According to DFT-r2SCAN, B2 IrAl in Pm-3m (+1.5% biaxial strain in the (111) plane, other dimensions held) has a mean nearest-neighbor separation of 2.593 Å, a shortest Al nearest-neighbour distance of 2.593 Å and a maximum first-shell bond length around aluminum of 2.627 Å.
At the r2SCAN+D3(BJ) level, BiAs2Te3 in P-3m1, #164 ([1-100]–[0001] shear strain: +1.2%) shows a mean nearest-neighbor separation of 2.899 Å, a shortest Te nearest-neighbour distance of 2.837 Å and a maximum first-shell bond length around tellurium of 3.230 Å.
According to DFT-r2SCAN, Nb2NiAl3 in P63/mmc (+2.4% biaxial strain in the (10-10) plane, other dimensions held) has a mean nearest-neighbor separation of 2.620 Å, a shortest Ni nearest-neighbour distance of 2.486 Å and a maximum first-shell bond length around nickel of 2.502 Å.
At the DFT-PBEsol level, VS2 in Pa-3, #205 (up-up-down-down magnetic structure) shows a mean nearest-neighbor separation of 2.258 Å.
At the DFT-PBEsol level, ScY2Ga2N5 in Imm2, #44 (in the ScIn2Ga2N5 lattice) shows a mean nearest-neighbor separation of 2.024 Å and an Y-site bond length averaged over the 4 nearest neighbours of 2.176 Å.
According to DFT-r2SCAN, FeRuZn6 in Cmcm, #63 ([010]–[001] shear strain: +0.75%) has a mean nearest-neighbor separation of 2.605 Å, a shortest Zn nearest-neighbour distance of 2.575 Å and a maximum first-shell bond length around zinc of 2.774 Å.
According to r2SCAN+rVV10, NbWSe4 in Cm, #8 (in the NbWS4 lattice) has a mean nearest-neighbor separation of 2.512 Å and a Se-site bond length averaged over the 3 nearest neighbours of 2.527 Å.
At the DFT-PBEsol level, GaScBi2 in Ama2, #40 (in the GaAlBi2 lattice) shows a mean nearest-neighbor separation of 2.765 Å and a Sc-site bond length averaged over the 4 nearest neighbours of 2.842 Å.
According to r2SCAN+D3(BJ), nevskite (BiSe) in P-3m1 (+1.5% uniaxial strain along [1-100], other dimensions held) has a mean nearest-neighbor separation of 2.926 Å, a shortest Se nearest-neighbour distance of 2.861 Å and a maximum first-shell bond length around selenium of 3.111 Å.
At the DFT-r2SCAN level, Zr4AlSiC2 in P-6m2, #187 (in the Zr4GaSiC2 lattice) shows a mean nearest-neighbor separation of 2.455 Å and an Al-site bond length averaged over the 12 nearest neighbours of 3.167 Å.
According to DFT-r2SCAN, Zr2WTi2C5 in R3m (+2% uniaxial strain along [0001], other dimensions held) has a mean nearest-neighbor separation of 2.241 Å, a shortest W nearest-neighbour distance of 2.208 Å and a maximum first-shell bond length around tungsten of 2.213 Å.
At the DFT-r2SCAN level, Pt4Cu3Al in I4/mmm (+2% biaxial strain in the (001) plane, other dimensions held) shows a mean nearest-neighbor separation of 2.646 Å, a shortest Cu nearest-neighbour distance of 2.638 Å and a maximum first-shell bond length around copper of 2.873 Å.
At the DFT-r2SCAN level, Sn4SSe3 in C2/m, #12 (uniaxial strain ∥ [001]: -2.4%, transverse dimensions constant) shows a mean nearest-neighbor separation of 2.918 Å, a shortest Sn nearest-neighbour distance of 2.891 Å and a maximum first-shell bond length around tin of 2.994 Å.
According to DFT-r2SCAN, Cd3SnSe2Te2 in R3m (on the lattice of Pb3SnSe2Te2) has a mean nearest-neighbor separation of 2.804 Å and a Cd-site bond length averaged over the 6 nearest neighbours of 3.208 Å.
According to DFT-r2SCAN, Ru3Ga2B2 in Cmmm, #65 (uniaxial strain ∥ [001]: +3.6%, transverse dimensions constant) has a mean nearest-neighbor separation of 2.266 Å, a shortest Ru nearest-neighbour distance of 2.291 Å and a maximum first-shell bond length around ruthenium of 2.577 Å.
According to DFT-r2SCAN, Ba4NiP in P2/m, #10 (in the Ba4PtP lattice) has a mean nearest-neighbor separation of 3.106 Å and a Ni-site bond length averaged over the 6 nearest neighbours of 3.144 Å.